We ran r2SCAN meta-GGA on cubic ZrN (zirconium nitride) [Fm-3m, no. 225] (compressive loading in the [111] direction, uniaxial stress state) and found that its shortest interatomic distance d(Zr–N) at the highest stress for pairs that were neighbours before straining is 2.28 Å and its length of the longest original Zr–N bond at the stress maximum is 2.28 Å.